Computed values

## CaHfN2 (space group R-3m)
DFT (LDA) results
V/N: 12.4 Å^3/atom